Simulation summary

Q: What does r²SCAN+rVV10 give for the reaction SiHCl* → SiH* + Cl* (decomposition of an adsorbed fragment; the group's Cl moves to a surface Ge atom that is three or more bonds from its site) bridging neighbouring atoms of two dimers in one row (Ge and Ge) on otherwise clean Si(001)-2×1, with its top layer of Ge (2.36 nm² cell)?
A: The transition-state interatomic distance of the Cl–Ge bond made in the reaction is 2.31 Å, the transition-state interatomic distance of the Si–Cl bond broken in the reaction is 3.16 Å and the lower limit of the transition-state imaginary frequency is 75 cm-1.

Q: What does r²SCAN+rVV10 give for the reaction SiH2Cl* → SiH2* + Cl* (decomposition of an adsorbed fragment; the group's Cl moves to a surface Ge atom that is bonded to its site, and its Si atom bonds to a surface Ge atom that is bonded to its site) at neighbouring atoms of two dimers in one row (Ge-SiH2Cl and Ge-Cl) on otherwise uncovered germanium (001) surface with 2×1 periodicity (slab model with a 2.56 nm² lateral cell)?
A: The transition-state interatomic distance of the Cl–Ge bond made in the reaction is 2.40 Å, the transition-state interatomic distance of the Si–Ge bond made in the reaction is 2.60 Å, the transition-state interatomic distance of the Si–Cl bond broken in the reaction is 2.40 Å and the lower limit of the transition-state imaginary frequency is 81 cm-1.